When a Re_{Mg} center in magnesium oxide MgO (charge +3, spin 1, about D4h symmetry) is calculated with PBEsol on HSE06 geometries, the net spin on all the Mg atoms is 0.04 electrons, the net spin on all the O atoms is 0.61 electrons and the net spin on all the Re atoms is 1.34 electrons.
We ran PBEsol on HSE06 geometries on the Mg_{Si}-P_{Si} associate in β-Si3N4 (charge +1, spin 1, about C1 symmetry) and found that its net spin on all the Mg atoms is 0.00 electrons, its net spin on all the N atoms is 2.00 electrons, its net spin on all the P atoms is 0.00 electrons and its net spin on all the Si atoms is 0.00 electrons.